Relaxed structures from a DFT study of SiH3 adsorbed on Si-terminated NiSi2(111) precovered with 5.2 CH2CHCH2 per nm²

They can include metastable forms and reference structures, such as a clean host or a free molecule. Learned potentials proposed many of the starting structures, and made any amorphous part.

A slab (C18H33Ni36Si73), relaxed in rev-vdW-DF2 with the first 54 atoms held:
160
Lattice="11.5344 0 0 -5.7672 9.9891 0 0 0 30" pbc="T T F"
Si 0 2.22 6
Si 3.845 2.22 6
Si 7.69 2.22 6
Si -1.922 5.55 6
Si 1.922 5.55 6
Si 5.767 5.55 6
Si -3.845 8.879 6
Si 0 8.879 6
Si 3.845 8.879 6
Ni 1.922 1.11 6.785
Ni 5.767 1.11 6.785
Ni 9.612 1.11 6.785
Ni 0 4.44 6.785
Ni 3.845 4.44 6.785
Ni 7.69 4.44 6.785
Ni -1.922 7.769 6.785
Ni 1.922 7.769 6.785
Ni 5.767 7.769 6.785
Si 0 0 7.57
Si 3.845 0 7.57
Si 7.69 0 7.57
Si -1.922 3.33 7.57
Si 1.922 3.33 7.57
Si 5.767 3.33 7.57
Si -3.845 6.659 7.57
Si 0 6.659 7.57
Si 3.845 6.659 7.57
Si 1.922 1.11 9.139
Si 5.767 1.11 9.139
Si 9.612 1.11 9.139
Si 0 4.44 9.139
Si 3.845 4.44 9.139
Si 7.69 4.44 9.139
Si -1.922 7.769 9.139
Si 1.922 7.769 9.139
Si 5.767 7.769 9.139
Ni 0 0 9.924
Ni 3.845 0 9.924
Ni 7.69 0 9.924
Ni -1.922 3.33 9.924
Ni 1.922 3.33 9.924
Ni 5.767 3.33 9.924
Ni -3.845 6.659 9.924
Ni 0 6.659 9.924
Ni 3.845 6.659 9.924
Si 0 2.22 10.709
Si 3.845 2.22 10.709
Si 7.69 2.22 10.709
Si -1.922 5.55 10.709
Si 1.922 5.55 10.709
Si 5.767 5.55 10.709
Si -3.845 8.879 10.709
Si 0 8.879 10.709
Si 3.845 8.879 10.709
Si 7.721 0.007 12.291
Si -1.898 3.335 12.288
Si 1.948 3.326 12.289
Si 5.791 3.324 12.289
Si -3.805 6.629 12.293
Si 3.881 6.64 12.301
Si 0.048 6.657 12.299
Si -5.749 9.964 12.286
Si -1.888 9.969 12.286
Ni 0.018 2.204 13.015
Ni 3.866 2.201 13.014
Ni 7.713 2.25 13.047
Ni -1.87 5.545 13.049
Ni 5.816 5.527 13.04
Ni -3.818 8.845 13.028
Ni 0.043 8.886 13.036
Ni 3.869 8.863 13.04
Ni 1.965 5.532 13.055
Si 1.941 1.085 13.737
Si 5.804 1.116 13.82
Si 9.612 1.106 13.759
Si 0.043 4.415 13.816
Si 3.9 4.424 13.83
Si 5.789 7.731 13.799
Si -1.879 7.768 13.807
Si 1.948 7.751 13.816
Si 7.732 4.457 13.906
Si 0.035 2.142 15.439
Si 3.849 2.169 15.394
Si 7.688 2.289 15.509
Si 2.021 5.494 15.531
Si -1.775 5.568 15.471
Si -3.814 8.825 15.467
Si 3.861 8.827 15.494
Si 0.062 8.902 15.487
Si 5.859 5.482 15.561
Ni 1.933 1.043 15.973
Ni 9.6 1.074 15.983
Ni 5.779 7.735 16.033
Ni 5.791 1.142 16.083
Ni 0.098 4.346 16.073
Ni 3.948 4.358 16.086
Ni 1.936 7.719 16.065
Ni -1.846 7.796 16.059
Ni 7.875 4.53 16.21
Si 3.864 0.025 16.896
Si -1.81 3.229 16.855
Si 2.014 3.233 16.893
Si 0.047 6.595 16.931
Si 1.934 9.979 16.892
Si 5.777 9.968 16.88
Si 3.902 6.586 16.951
Si -3.779 6.759 16.96
Si 5.186 2.884 17.539
C 7.868 4.117 18.25
C 8.994 3.16 18.611
H -1.497 5.976 18.626
C 3.696 0.637 18.713
C 2.528 2.945 18.717
C 6.454 3.797 18.671
H 8.167 5.072 18.675
H -3.954 8.359 18.733
H 4.223 9.858 18.663
H 8.668 2.135 18.831
C 3.857 2.172 18.809
C -0.463 6.335 18.779
H 2.41 6.394 18.822
C 3.452 6.763 18.836
C -4.106 7.271 18.828
C 5.319 9.876 18.769
H 5.938 4.75 18.877
H 6.342 7.096 18.899
H 3.396 7.847 19.013
H 2.724 0.321 19.128
H 5.62 8.893 19.146
H 2.636 3.947 19.158
H 0.32 4.342 19.234
Si 1.541 9.929 19.238
H 4.481 0.136 19.301
H 1.734 2.429 19.274
H -0.552 7.315 19.265
H -1.916 3.527 19.44
H -0.386 1.965 19.497
H 0.614 8.797 19.517
H 6.454 3.23 19.624
C 0.261 5.361 19.632
C -0.08 0.942 19.741
H 6.638 1.172 19.748
H 4.29 2.386 19.808
H 4.182 5.006 19.953
C 4.163 6.1 19.961
C -3.495 6.8 20.104
H 2.739 9.724 20.114
H 7.752 5.8 20.446
H -2.419 8.555 20.646
C 0.805 5.627 20.826
C 0.549 0.714 20.902
C -2.72 7.537 20.909
C 4.704 6.734 21.009
H 4.691 7.825 21.091
H -4.9 9.698 21.193
H 0.781 6.632 21.256
H 1.311 4.853 21.406
H 0.772 1.527 21.596
H 5.175 6.183 21.824
H -2.351 7.139 21.855

A slab (C18H33Ni36Si73), relaxed in rev-vdW-DF2 with the first 54 atoms held:
160
Lattice="11.5344 0 0 -5.7672 9.9891 0 0 0 30" pbc="T T F"
Si 0 2.22 6
Si 3.845 2.22 6
Si 7.69 2.22 6
Si -1.922 5.55 6
Si 1.922 5.55 6
Si 5.767 5.55 6
Si -3.845 8.879 6
Si 0 8.879 6
Si 3.845 8.879 6
Ni 1.922 1.11 6.785
Ni 5.767 1.11 6.785
Ni 9.612 1.11 6.785
Ni 0 4.44 6.785
Ni 3.845 4.44 6.785
Ni 7.69 4.44 6.785
Ni -1.922 7.769 6.785
Ni 1.922 7.769 6.785
Ni 5.767 7.769 6.785
Si 0 0 7.57
Si 3.845 0 7.57
Si 7.69 0 7.57
Si -1.922 3.33 7.57
Si 1.922 3.33 7.57
Si 5.767 3.33 7.57
Si -3.845 6.659 7.57
Si 0 6.659 7.57
Si 3.845 6.659 7.57
Si 1.922 1.11 9.139
Si 5.767 1.11 9.139
Si 9.612 1.11 9.139
Si 0 4.44 9.139
Si 3.845 4.44 9.139
Si 7.69 4.44 9.139
Si -1.922 7.769 9.139
Si 1.922 7.769 9.139
Si 5.767 7.769 9.139
Ni 0 0 9.924
Ni 3.845 0 9.924
Ni 7.69 0 9.924
Ni -1.922 3.33 9.924
Ni 1.922 3.33 9.924
Ni 5.767 3.33 9.924
Ni -3.845 6.659 9.924
Ni 0 6.659 9.924
Ni 3.845 6.659 9.924
Si 0 2.22 10.709
Si 3.845 2.22 10.709
Si 7.69 2.22 10.709
Si -1.922 5.55 10.709
Si 1.922 5.55 10.709
Si 5.767 5.55 10.709
Si -3.845 8.879 10.709
Si 0 8.879 10.709
Si 3.845 8.879 10.709
Si 7.72 0.006 12.292
Si -1.896 3.331 12.288
Si 1.949 3.324 12.289
Si 5.793 3.324 12.289
Si -3.807 6.629 12.293
Si 3.876 6.643 12.299
Si 0.046 6.656 12.298
Si -5.751 9.965 12.287
Si -1.889 9.967 12.286
Ni 0.019 2.203 13.021
Ni 3.871 2.201 13.013
Ni 7.717 2.247 13.047
Ni -1.869 5.542 13.049
Ni 5.808 5.53 13.034
Ni -3.82 8.845 13.03
Ni 0.041 8.883 13.035
Ni 3.866 8.864 13.042
Ni 1.962 5.531 13.053
Si 1.944 1.086 13.733
Si 5.808 1.113 13.818
Si 9.614 1.105 13.775
Si 0.045 4.415 13.822
Si 3.896 4.424 13.831
Si 1.946 7.75 13.813
Si 5.788 7.733 13.802
Si -1.881 7.766 13.804
Si 7.726 4.458 13.889
Si 0.05 2.138 15.449
Si 3.863 2.17 15.393
Si 7.701 2.285 15.504
Si 2.018 5.492 15.528
Si 5.845 5.492 15.542
Si -1.772 5.559 15.472
Si -3.821 8.827 15.474
Si 3.851 8.828 15.498
Si 0.058 8.898 15.49
Ni 1.953 1.045 15.966
Ni 9.616 1.069 16.006
Ni 5.77 7.746 16.038
Ni 5.807 1.139 16.08
Ni 0.106 4.341 16.082
Ni 3.941 4.356 16.088
Ni 1.933 7.717 16.062
Ni -1.852 7.785 16.054
Ni 7.855 4.541 16.183
Si -1.82 3.244 16.84
Si 3.873 0.019 16.891
Si 2.026 3.22 16.916
Si 0.047 6.593 16.929
Si 3.902 6.581 16.945
Si 1.948 9.978 16.894
Si 5.771 9.974 16.889
Si -3.798 6.749 16.954
Si 5.193 2.887 17.527
C 7.832 4.179 18.222
C 8.963 3.243 18.584
C 3.794 0.615 18.723
C 2.552 2.885 18.74
C 6.432 3.83 18.653
H 8.119 5.133 18.656
H -1.482 6.042 18.668
H -3.68 8.323 18.731
C -0.022 0.047 18.813
C 3.903 2.152 18.813
H 8.65 2.224 18.837
C -0.435 6.374 18.788
H 2.418 6.48 18.831
C 3.48 6.787 18.829
C -4.067 7.298 18.823
H -0.271 2.252 18.889
H 5.89 4.769 18.862
H 6.369 7.357 18.872
H 3.488 7.875 18.991
H -4.793 9.702 19.137
H 4.642 0.144 19.247
H 2.877 0.257 19.221
H 2.634 3.88 19.205
H 0.331 4.372 19.234
H 5.053 9.25 19.157
Si 1.705 9.917 19.248
H 1.776 2.341 19.298
H -0.481 7.364 19.261
H -1.943 3.631 19.398
C -0.33 1.345 19.495
H 6.454 3.262 19.606
C 0.282 5.39 19.637
H 0.803 8.787 19.617
H 6.84 1.164 19.805
H 4.344 2.383 19.803
H 4.108 5.005 19.965
C 4.161 6.098 19.956
H 2.983 9.717 19.994
C -3.585 6.721 20.112
H 7.486 5.783 20.434
H -2.255 8.275 20.7
C -0.642 1.459 20.789
C 0.83 5.642 20.831
C -2.726 7.319 20.946
C 4.75 6.71 20.991
H 4.817 7.799 21.054
H -0.835 2.432 21.246
H 0.819 6.644 21.268
H 10.82 0.584 21.441
H 1.325 4.857 21.406
H 5.189 6.143 21.812
H -2.457 6.869 21.902

A slab (C18H33Ni36Si73), relaxed in rev-vdW-DF2 with the first 54 atoms held:
160
Lattice="11.5344 0 0 -5.7672 9.9891 0 0 0 30" pbc="T T F"
Si 0 2.22 6
Si 3.845 2.22 6
Si 7.69 2.22 6
Si -1.922 5.55 6
Si 1.922 5.55 6
Si 5.767 5.55 6
Si -3.845 8.879 6
Si 0 8.879 6
Si 3.845 8.879 6
Ni 1.922 1.11 6.785
Ni 5.767 1.11 6.785
Ni 9.612 1.11 6.785
Ni 0 4.44 6.785
Ni 3.845 4.44 6.785
Ni 7.69 4.44 6.785
Ni -1.922 7.769 6.785
Ni 1.922 7.769 6.785
Ni 5.767 7.769 6.785
Si 0 0 7.57
Si 3.845 0 7.57
Si 7.69 0 7.57
Si -1.922 3.33 7.57
Si 1.922 3.33 7.57
Si 5.767 3.33 7.57
Si -3.845 6.659 7.57
Si 0 6.659 7.57
Si 3.845 6.659 7.57
Si 1.922 1.11 9.139
Si 5.767 1.11 9.139
Si 9.612 1.11 9.139
Si 0 4.44 9.139
Si 3.845 4.44 9.139
Si 7.69 4.44 9.139
Si -1.922 7.769 9.139
Si 1.922 7.769 9.139
Si 5.767 7.769 9.139
Ni 0 0 9.924
Ni 3.845 0 9.924
Ni 7.69 0 9.924
Ni -1.922 3.33 9.924
Ni 1.922 3.33 9.924
Ni 5.767 3.33 9.924
Ni -3.845 6.659 9.924
Ni 0 6.659 9.924
Ni 3.845 6.659 9.924
Si 0 2.22 10.709
Si 3.845 2.22 10.709
Si 7.69 2.22 10.709
Si -1.922 5.55 10.709
Si 1.922 5.55 10.709
Si 5.767 5.55 10.709
Si -3.845 8.879 10.709
Si 0 8.879 10.709
Si 3.845 8.879 10.709
Si 7.721 0.008 12.291
Si -1.897 3.333 12.287
Si 1.949 3.325 12.289
Si 5.793 3.327 12.289
Si -3.806 6.629 12.292
Si 3.879 6.64 12.301
Si 0.046 6.657 12.299
Si -5.749 9.962 12.286
Si -1.887 9.97 12.286
Ni 0.019 2.201 13.017
Ni 3.87 2.204 13.014
Ni 7.715 2.251 13.048
Ni -1.871 5.543 13.049
Ni 5.814 5.533 13.039
Ni -3.817 8.844 13.027
Ni 0.042 8.887 13.036
Ni 3.867 8.861 13.041
Ni 1.962 5.531 13.054
Si 1.945 1.087 13.735
Si 5.806 1.117 13.82
Si 9.613 1.105 13.76
Si 0.043 4.413 13.816
Si 3.899 4.428 13.832
Si 5.788 7.735 13.81
Si -1.879 7.767 13.802
Si 1.948 7.75 13.815
Si 7.727 4.46 13.903
Si 0.043 2.132 15.443
Si 3.86 2.18 15.394
Si 7.693 2.293 15.507
Si 2.019 5.498 15.533
Si -1.772 5.563 15.471
Si -3.806 8.829 15.461
Si 3.856 8.834 15.502
Si 0.062 8.906 15.488
Si 5.852 5.503 15.552
Ni 1.952 1.046 15.969
Ni 9.604 1.07 15.983
Ni 5.777 7.763 16.048
Ni 5.798 1.148 16.084
Ni 0.1 4.339 16.073
Ni 3.948 4.371 16.088
Ni 1.93 7.72 16.063
Ni -1.841 7.789 16.053
Ni 7.863 4.54 16.207
Si -1.82 3.239 16.844
Si 3.875 0.022 16.888
Si 2.019 3.234 16.892
Si 0.05 6.587 16.936
Si -3.784 6.756 16.938
Si -5.729 9.985 16.917
Si 1.939 9.983 16.893
Si 3.905 6.61 16.959
Si 5.175 2.891 17.544
C 7.845 4.149 18.252
C 8.966 3.178 18.595
H -1.51 6.021 18.637
C 3.726 0.619 18.71
C 2.503 2.896 18.715
C 6.433 3.812 18.676
H 8.145 5.097 18.697
H -3.842 8.393 18.66
C 11.044 0.228 18.79
H 10.524 1.198 18.787
C 3.851 2.155 18.809
H 8.612 2.159 18.798
C -0.461 6.334 18.785
C 3.383 6.705 18.841
C -4.119 7.332 18.779
H 6.315 7.289 18.803
H 2.795 7.638 18.848
H 4.484 9.448 18.826
H 5.895 4.75 18.902
H 2.648 5.889 18.923
H 2.771 0.281 19.146
H 1.703 2.342 19.232
H 2.582 3.879 19.203
H 0.25 4.309 19.228
Si 1.585 9.927 19.244
H 4.534 0.134 19.281
H -0.503 7.315 19.277
H -1.938 3.515 19.433
H 0.612 8.833 19.526
H 6.446 3.234 19.622
C 0.221 5.327 19.635
H 6.737 1.188 19.78
H 4.279 2.38 19.806
C 0.336 0.133 20.024
C 4.297 6.704 20.012
C -3.604 6.815 20.079
H 2.786 9.653 20.096
H 4.817 7.645 20.224
H -4.908 9.186 20.229
H 7.496 5.873 20.431
H -2.304 8.415 20.609
H 3.959 4.73 20.733
H -0.115 2.056 20.823
C 0.755 5.563 20.839
C 0.408 1.103 20.946
C 4.47 5.687 20.865
C -2.75 7.456 20.886
H 0.761 6.564 21.279
H 1.221 4.765 21.421
H 5.128 5.78 21.731
H -2.457 7.034 21.849
H 0.99 0.972 21.86

A slab (C18H30Ni36Si72), relaxed in rev-vdW-DF2 with the first 54 atoms held:
156
Lattice="11.5344 0 0 -5.7672 9.9891 0 0 0 30" pbc="T T F"
Si 0 2.22 6
Si 3.845 2.22 6
Si 7.69 2.22 6
Si -1.922 5.55 6
Si 1.922 5.55 6
Si 5.767 5.55 6
Si -3.845 8.879 6
Si 0 8.879 6
Si 3.845 8.879 6
Ni 1.922 1.11 6.785
Ni 5.767 1.11 6.785
Ni 9.612 1.11 6.785
Ni 0 4.44 6.785
Ni 3.845 4.44 6.785
Ni 7.69 4.44 6.785
Ni -1.922 7.769 6.785
Ni 1.922 7.769 6.785
Ni 5.767 7.769 6.785
Si 0 0 7.57
Si 3.845 0 7.57
Si 7.69 0 7.57
Si -1.922 3.33 7.57
Si 1.922 3.33 7.57
Si 5.767 3.33 7.57
Si -3.845 6.659 7.57
Si 0 6.659 7.57
Si 3.845 6.659 7.57
Si 1.922 1.11 9.139
Si 5.767 1.11 9.139
Si 9.612 1.11 9.139
Si 0 4.44 9.139
Si 3.845 4.44 9.139
Si 7.69 4.44 9.139
Si -1.922 7.769 9.139
Si 1.922 7.769 9.139
Si 5.767 7.769 9.139
Ni 0 0 9.924
Ni 3.845 0 9.924
Ni 7.69 0 9.924
Ni -1.922 3.33 9.924
Ni 1.922 3.33 9.924
Ni 5.767 3.33 9.924
Ni -3.845 6.659 9.924
Ni 0 6.659 9.924
Ni 3.845 6.659 9.924
Si 0 2.22 10.709
Si 3.845 2.22 10.709
Si 7.69 2.22 10.709
Si -1.922 5.55 10.709
Si 1.922 5.55 10.709
Si 5.767 5.55 10.709
Si -3.845 8.879 10.709
Si 0 8.879 10.709
Si 3.845 8.879 10.709
Si 7.715 0.002 12.279
Si -1.905 3.33 12.288
Si 1.945 3.325 12.295
Si 5.784 3.321 12.288
Si -3.806 6.622 12.299
Si 3.884 6.634 12.297
Si 0.041 6.651 12.3
Si -5.746 9.964 12.284
Si -1.893 9.968 12.286
Ni 0.015 2.204 13.024
Ni 3.857 2.199 13.025
Ni 7.703 2.241 13.035
Ni -3.818 8.839 13.032
Ni 0.036 8.882 13.03
Ni 3.87 8.859 13.019
Ni -1.875 5.537 13.06
Ni 1.964 5.534 13.065
Ni 5.817 5.524 13.053
Si 1.936 1.079 13.757
Si 5.798 1.114 13.836
Si 9.605 1.101 13.758
Si 0.042 4.415 13.838
Si 3.898 4.42 13.843
Si 5.783 7.734 13.802
Si -1.879 7.763 13.819
Si 1.947 7.755 13.81
Si 7.729 4.44 13.93
Si 3.848 2.15 15.41
Si 3.871 8.837 15.444
Si 0.05 2.151 15.452
Si 7.699 2.267 15.48
Si 2.026 5.497 15.538
Si -1.787 5.561 15.506
Si -3.825 8.811 15.483
Si 0.05 8.892 15.463
Si 5.863 5.462 15.586
Ni 1.928 1.024 15.999
Ni 9.619 1.074 15.975
Ni 5.772 7.72 16.035
Ni 5.799 1.129 16.108
Ni 3.947 4.345 16.105
Ni 0.098 4.363 16.106
Ni 1.947 7.739 16.061
Ni -1.856 7.786 16.073
Ni 7.875 4.499 16.239
Si 3.867 0.014 16.919
Si -1.802 3.214 16.87
Si 2.013 3.224 16.919
Si 0.066 6.62 16.935
Si 3.895 6.596 16.946
Si 1.931 9.975 16.873
Si 5.747 9.953 16.904
Si -3.789 6.732 16.97
Si 5.182 2.884 17.552
C 7.894 4.033 18.279
C 9.019 3.064 18.622
C 3.793 0.613 18.747
C 2.514 2.881 18.736
C 6.498 3.655 18.723
H 8.192 4.986 18.716
H 4.125 9.916 18.686
H 8.676 2.034 18.796
C 3.873 2.156 18.828
H 2.382 6.279 18.768
C -0.217 6.62 18.845
C 3.381 6.746 18.817
C -4.146 7.229 18.836
H -3.998 8.32 18.763
C 5.222 9.835 18.794
H -1.319 6.667 18.891
H 6.302 7.05 18.892
H 3.214 7.821 18.999
H 5.99 4.559 19.104
H 5.449 8.813 19.118
H 2.885 0.237 19.249
H 1.726 2.312 19.249
H 2.573 3.865 19.228
H 0.014 4.471 19.232
H 4.669 0.167 19.252
H 0.15 7.578 19.254
H -1.905 3.402 19.472
H -0.332 1.869 19.631
H 6.551 2.941 19.573
C 0.239 5.457 19.656
C -0.065 0.821 19.801
H 4.299 2.402 19.821
H 4.218 5.029 19.907
C 4.123 6.119 19.94
C -3.545 6.729 20.105
H 7.646 5.749 20.453
H -2.342 8.407 20.622
C 0.861 5.53 20.837
C 0.632 0.5 20.9
C -2.707 7.414 20.894
C 4.608 6.765 21.008
H 4.52 7.85 21.112
H -4.853 9.456 21.12
H 1.125 6.489 21.291
H 1.144 4.63 21.388
H 0.946 1.263 21.615
H 5.111 6.231 21.816
H -2.343 6.991 21.831
